Calculations on BaCaAg₂P₂ (P3̄m1, trigonal) with evGW0@r²SCAN yield a calculated E_g of 0.27 eV. With DFT-HSE06, we obtain for AgF2H (P63/mmc) (+4.5% shear strain between [1-100] and [0001]) a calculated E_g of 3.60 eV.